Simulation summary

Within HSE06 hybrid DFT, wurtzite Zn₀.₆₇Mg₀.₃₃O doped with 4.17% Sr on the cation sites (fully relaxed, single Zn₃₀Mg₁₆Sr₂O₄₈ SQS, single domain) (remark: not checked against measurements) is found to have a piezoelectric constant e33 of 1.36 C/m2, a piezoelectric constant e31 of -0.57 C/m2, a piezoelectric constant e15 of -0.42 C/m2 and an effective e31 of a clamped film of -1.30 C/m2.
wurtzite GaN doped with 8.33% Yb on the cation sites (fully relaxed, single Ga₄₄Yb₄N₄₈ SQS, single domain) was studied in r2SCAN meta-GGA (remark: not checked against measurements), where its piezoelectric constant e33 equals 1.01 C/m2, its piezoelectric constant e31 equals -0.46 C/m2, its piezoelectric constant e15 equals -0.28 C/m2 and its effective e31 of a clamped film equals -0.78 C/m2.
wurtzite Al₀.₇₅Sc₀.₂₅N doped with 8.33% B on the cation sites ((0001) layer biaxially strained by +1%, one quasi-random Al₃₂Sc₁₂B₄N₄₈ structure, one polar domain) was studied in DFT (PBEsol) (remark: not checked against measurements), where its piezoelectric constant e33 equals 2.71 C/m2, its piezoelectric constant e31 equals -0.57 C/m2, its piezoelectric constant e15 equals -0.20 C/m2 and its effective e31 of a clamped film equals -2.20 C/m2.
Within r2SCAN meta-GGA, wurtzite Ga₀.₇₅Sc₀.₂₅N doped with 2.08% In on the cation sites (fully relaxed, single Ga₃₅Sc₁₂InN₄₈ SQS, single domain) (remark: not checked against measurements) is found to have a piezoelectric constant e33 of 1.42 C/m2, a piezoelectric constant e31 of -0.49 C/m2, a piezoelectric constant e15 of -0.26 C/m2 and an effective e31 of a clamped film of -1.11 C/m2.
wurtzite Al₀.₇₅Sc₀.₂₅N doped with 16.7% La on the cation sites ((0001) layer biaxially strained by -3%, one quasi-random Al₂₈Sc₁₂La₈N₄₈ structure, one polar domain) was studied in DFT-LDA (remark: not checked against measurements), where its piezoelectric constant e33 equals 1.29 C/m2, its piezoelectric constant e31 equals -0.91 C/m2, its piezoelectric constant e15 equals -0.98 C/m2 and its effective e31 of a clamped film equals -1.50 C/m2.
lanthanum-doped ZrO₂ in the polar Pca2_1 phase, La on 6.25% of cation sites with compensating V_O on 1.56% of O sites ((001)-oriented film, ε = +2% (biaxial), one Zr₃₀La₂O₆₃ special quasirandom structure, monodomain, x1 along the long cell axis, x3 along P referenced to fluorite) was studied in r2SCAN meta-GGA (remark: not checked against measurements), where its piezoelectric constant e33 equals -2.16 C/m2, its piezoelectric constant e31 equals -3.56 C/m2, its piezoelectric constant e32 equals -2.36 C/m2, its piezoelectric constant e15 equals -0.77 C/m2 and its piezoelectric constant e24 equals 0.40 C/m2.
Gd,Sc-codoped polar orthorhombic (Pca2_1) Hf₀.₅Zr₀.₅O₂ with Gd on 6.25% and Sc on 6.25% of the cation sites and compensating vacancies on 3.12% of the O sites (σ = 0, Hf₁₄Zr₁₄Gd₂Sc₂O₆₂ SQS (one configuration), monodomain, direction 1 = longest axis, direction 3 = +P defined from the fluorite structure) was studied in DFT (PBEsol) (remark: not checked against measurements; the polar phase is strongly distorted; functionals disagree widely), where its piezoelectric constant e33 equals 0.05 C/m2.
Within r2SCAN meta-GGA, cadmium-doped Hf₀.₅Zr₀.₅O₂ in the polar Pca2_1 phase, Cd on 3.12% of cation sites with compensating V_O on 1.56% of O sites (σ = 0, Zr₁₆Hf₁₅CdO₆₃ SQS (one configuration), monodomain, direction 1 = longest axis, direction 3 = +P defined from the fluorite structure) (remark: not checked against measurements) is found to have a piezoelectric constant e33 of -1.18 C/m2, a piezoelectric constant e31 of -1.60 C/m2, a piezoelectric constant e32 of -1.59 C/m2, a piezoelectric constant e15 of -0.23 C/m2 and a piezoelectric constant e24 of 0.64 C/m2.
vacancy-compensated Mg-doped wurtzite Al₀.₆₇Sc₀.₃₃N (Mg on 12.5% of cation sites, vacancies on 4.17% of N sites) (fully relaxed, single Al₂₆Sc₁₆Mg₆N₄₆ SQS, single domain) was studied in DFT-LDA (remark: not checked against measurements), where its piezoelectric constant e33 equals 3.30 C/m2, its piezoelectric constant e31 equals -0.73 C/m2, its piezoelectric constant e15 equals -0.23 C/m2 and its effective e31 of a clamped film equals -3.92 C/m2.
Within r2SCAN meta-GGA, strontium-doped ZrO₂ in the polar Pca2_1 phase, Sr on 6.25% of cation sites with compensating V_O on 3.12% of O sites ((111)-oriented film, ε = -2% (biaxial), one Zr₃₀Sr₂O₆₂ special quasirandom structure, monodomain, x1 along the long cell axis, x3 along P referenced to fluorite) (remark: not checked against measurements; functionals disagree widely) is found to have a piezoelectric constant e33 of -1.40 C/m2.
wurtzite GaN with Y on 16.7% of the cation sites ((0001) film at +3% biaxial strain, one quasi-random Ga40Y8N48 cell, single domain) was studied in DFT-LDA (remark: not checked against measurements), where its piezoelectric constant e33 equals 1.98 C/m2, its piezoelectric constant e31 equals -0.39 C/m2, its piezoelectric constant e15 equals -0.19 C/m2 and its effective e31 of a clamped film equals -1.20 C/m2.
wurtzite Al0.83Sc0.17N with In on 2.08% of the cation sites (stress-free, one quasi-random Al39Sc8InN48 cell, single domain) was studied in HSE06 hybrid DFT (remark: not checked against measurements), where its piezoelectric constant e33 equals 1.91 C/m2, its piezoelectric constant e31 equals -0.67 C/m2, its piezoelectric constant e15 equals -0.30 C/m2 and its effective e31 of a clamped film equals -1.50 C/m2.
Within HSE06 hybrid DFT, wurtzite ZnO with Be on 4.17% of the cation sites (stress-free, one quasi-random Zn46Be2O48 cell, single domain) (remark: not checked against measurements) is found to have a piezoelectric constant e33 of 1.14 C/m2, a piezoelectric constant e31 of -0.56 C/m2, a piezoelectric constant e15 of -0.43 C/m2 and an effective e31 of a clamped film of -1.09 C/m2.
GaN (wurtzite), Li content 12.5% and P content 12.5% of cation sites (fully relaxed, single Ga₃₆Li₆P₆N₄₈ SQS, single domain) was studied in DFT (PBEsol) (remark: not checked against measurements), where its piezoelectric constant e33 equals 0.34 C/m2, its piezoelectric constant e31 equals -0.34 C/m2, its piezoelectric constant e15 equals -0.24 C/m2 and its effective e31 of a clamped film equals -0.43 C/m2.
Within DFT (PBEsol), polar orthorhombic (Pca21) HfO2 with Sc on 12.5% of the cation sites and Ta on 12.5% of the cation sites (stress-free, one quasi-random Hf24Sc4Ta4O64 cell, single domain, axis 1 the long one and 3 along the polarization as counted from fluorite) (remark: not checked against measurements) is found to have a piezoelectric constant e33 of -1.33 C/m2, a piezoelectric constant e31 of -1.83 C/m2, a piezoelectric constant e32 of -1.49 C/m2, a piezoelectric constant e15 of -0.31 C/m2 and a piezoelectric constant e24 of 0.68 C/m2.
Within r2SCAN+rVV10, yttrium-doped ZrO₂ in the polar Pca2_1 phase, Y on 12.5% of cation sites with compensating V_O on 3.12% of O sites ((001)-oriented film, ε = +2% (biaxial), one Zr₂₈Y₄O₆₂ special quasirandom structure, monodomain, x1 along the long cell axis, x3 along P referenced to fluorite) (remark: not checked against measurements; a more distorted form of the stress-free polar phase is lower) is found to have a piezoelectric constant e33 of -1.71 C/m2, a piezoelectric constant e31 of -1.79 C/m2, a piezoelectric constant e32 of -1.51 C/m2, a piezoelectric constant e15 of -0.26 C/m2 and a piezoelectric constant e24 of 0.57 C/m2.
wurtzite ZnO doped with 25% Cd on the cation sites ((0001) layer biaxially strained by +2%, one quasi-random Zn₃₆Cd₁₂O₄₈ structure, one polar domain) was studied in r2SCAN+rVV10 (remark: not checked against measurements), where its piezoelectric constant e33 equals 1.80 C/m2, its piezoelectric constant e31 equals -0.54 C/m2, its piezoelectric constant e15 equals -0.45 C/m2 and its effective e31 of a clamped film equals -1.85 C/m2.
Within DFT (PBEsol), wurtzite AlN with Gd on 8.33% of the cation sites ((0001) film at +2% biaxial strain, one quasi-random Al44Gd4N48 cell, single domain) (remark: not checked against measurements) is found to have a piezoelectric constant e33 of 2.16 C/m2, a piezoelectric constant e31 of -0.58 C/m2, a piezoelectric constant e15 of -0.22 C/m2 and an effective e31 of a clamped film of -1.48 C/m2.
Within HSE06 hybrid DFT, wurtzite AlN with B on 16.7% of the cation sites and Lu on 16.7% of the cation sites (stress-free, one quasi-random Al32B8Lu8N48 cell, single domain) (remark: not checked against measurements) is found to have a piezoelectric constant e33 of 1.75 C/m2, a piezoelectric constant e31 of -0.69 C/m2, a piezoelectric constant e15 of -0.24 C/m2 and an effective e31 of a clamped film of -1.43 C/m2.
ZnO (wurtzite), Li content 16.7% and In content 16.7% of cation sites (fully relaxed, single Zn₃₂Li₈In₈O₄₈ SQS, single domain) was studied in HSE06 hybrid DFT (remark: not checked against measurements), where its piezoelectric constant e33 equals 1.56 C/m2, its piezoelectric constant e31 equals -0.82 C/m2, its piezoelectric constant e15 equals -0.44 C/m2 and its effective e31 of a clamped film equals -1.80 C/m2.
Within HSE06 hybrid DFT, polar orthorhombic (Pca21) Hf0.5Zr0.5O2 with Sc on 12.5% of the cation sites and compensating vacancies on 3.12% of the O sites (stress-free, one quasi-random Hf14Zr14Sc4O62 cell, single domain, axis 1 the long one and 3 along the polarization as counted from fluorite) (remark: not checked against measurements; functionals disagree widely) is found to have a piezoelectric constant e33 of -0.46 C/m2.
wz-Al₀.₆₇Sc₀.₃₃N alloyed with P at an anion fraction of 8.33% (fully relaxed, single Al₃₂Sc₁₆P₄N₄₄ SQS, single domain) was studied in DFT-LDA (remark: not checked against measurements), where its piezoelectric constant e33 equals 2.09 C/m2, its piezoelectric constant e31 equals -0.66 C/m2, its piezoelectric constant e15 equals -0.25 C/m2 and its effective e31 of a clamped film equals -1.78 C/m2.
erbium-doped HfO₂ in the polar Pca2_1 phase, Er on 6.25% of cation sites with compensating V_O on 1.56% of O sites ((001)-oriented film, ε = -2% (biaxial), one Hf₃₀Er₂O₆₃ special quasirandom structure, monodomain, x1 along the long cell axis, x3 along P referenced to fluorite) was studied in r2SCAN+rVV10 (remark: not checked against measurements), where its piezoelectric constant e33 equals -0.82 C/m2, its piezoelectric constant e31 equals -0.69 C/m2, its piezoelectric constant e32 equals -1.46 C/m2, its piezoelectric constant e15 equals 0.01 C/m2 and its piezoelectric constant e24 equals 0.75 C/m2.
wurtzite AlN with Ca on 16.7% of the cation sites and Hf on 16.7% of the cation sites ((0001) film at +1% biaxial strain, one quasi-random Al32Ca8Hf8N48 cell, single domain) was studied in r2SCAN meta-GGA (remark: not checked against measurements), where its piezoelectric constant e33 equals 1.83 C/m2, its piezoelectric constant e31 equals -0.63 C/m2, its piezoelectric constant e15 equals -0.23 C/m2 and its effective e31 of a clamped film equals -1.61 C/m2.
Within HSE06 hybrid DFT, ytterbium-doped HfO₂ in the polar Pca2_1 phase, Yb on 12.5% of cation sites with compensating V_O on 3.12% of O sites (σ = 0, Hf₂₈Yb₄O₆₂ SQS (one configuration), monodomain, direction 1 = longest axis, direction 3 = +P defined from the fluorite structure) (remark: not checked against measurements) is found to have a piezoelectric constant e33 of -0.54 C/m2, a piezoelectric constant e31 of -0.39 C/m2, a piezoelectric constant e32 of -0.93 C/m2, a piezoelectric constant e15 of 0.12 C/m2 and a piezoelectric constant e24 of 0.59 C/m2.
wurtzite AlN doped with 33.3% Dy on the cation sites (fully relaxed, single Al₃₂Dy₁₆N₄₈ SQS, single domain) was studied in DFT-LDA (remark: not checked against measurements), where its piezoelectric constant e33 equals 2.15 C/m2, its piezoelectric constant e31 equals -0.80 C/m2, its piezoelectric constant e15 equals -0.42 C/m2 and its effective e31 of a clamped film equals -2.01 C/m2.
GaN (wurtzite), Zn content 16.7% and Hf content 16.7% of cation sites ((0001) layer biaxially strained by 0%, one quasi-random Ga₃₂Zn₈Hf₈N₄₈ structure, one polar domain) was studied in r2SCAN meta-GGA (remark: not checked against measurements), where its piezoelectric constant e33 equals 1.47 C/m2, its piezoelectric constant e31 equals -0.48 C/m2, its piezoelectric constant e15 equals -0.25 C/m2 and its effective e31 of a clamped film equals -1.08 C/m2.
wurtzite Al₀.₆₇Sc₀.₃₃N doped with 12.5% In on the cation sites (fully relaxed, single Al₂₆Sc₁₆In₆N₄₈ SQS, single domain) was studied in r2SCAN+rVV10 (remark: not checked against measurements), where its piezoelectric constant e33 equals 2.35 C/m2, its piezoelectric constant e31 equals -0.71 C/m2, its piezoelectric constant e15 equals -0.27 C/m2 and its effective e31 of a clamped film equals -2.16 C/m2.
Within DFT-LDA, zirconium-doped wurtzite Al₀.₇₅Sc₀.₂₅N (18.8% of the cation sites) with 6.25% compensating cation vacancies (fully relaxed, single Al₂₄Sc₁₂Zr₉N₄₈ SQS, single domain) (remark: not checked against measurements) is found to have a piezoelectric constant e33 of 3.99 C/m2, a piezoelectric constant e31 of -0.93 C/m2, a piezoelectric constant e15 of -0.08 C/m2 and an effective e31 of a clamped film of -4.39 C/m2.
Within r2SCAN meta-GGA, polar orthorhombic (Pca21) Hf0.5Zr0.5O2 with Ce on 6.25% of the cation sites ((111) film at -2% biaxial strain, one quasi-random Hf15Zr15Ce2O64 cell, single domain, axis 1 the long one and 3 along the polarization as counted from fluorite) (remark: not checked against measurements) is found to have a piezoelectric constant e33 of -1.73 C/m2, a piezoelectric constant e31 of -1.39 C/m2, a piezoelectric constant e32 of -1.69 C/m2, a piezoelectric constant e15 of -0.15 C/m2 and a piezoelectric constant e24 of 0.75 C/m2.
Within r2SCAN meta-GGA, wurtzite ZnO doped with 33.3% Cd on the cation sites (fully relaxed, single Zn₃₂Cd₁₆O₄₈ SQS, single domain) (remark: not checked against measurements) is found to have a piezoelectric constant e33 of 1.41 C/m2, a piezoelectric constant e31 of -0.64 C/m2, a piezoelectric constant e15 of -0.52 C/m2 and an effective e31 of a clamped film of -1.50 C/m2.
polar orthorhombic (Pca21) ZrO2 with Sr on 3.12% of the cation sites and compensating vacancies on 1.56% of the O sites ((111) film at +3% biaxial strain, one quasi-random Zr31SrO63 cell, single domain, axis 1 the long one and 3 along the polarization as counted from fluorite) was studied in DFT-LDA (remark: not checked against measurements), where its piezoelectric constant e33 equals -1.43 C/m2, its piezoelectric constant e31 equals -1.00 C/m2, its piezoelectric constant e32 equals -2.34 C/m2, its piezoelectric constant e15 equals -0.09 C/m2 and its piezoelectric constant e24 equals 1.21 C/m2.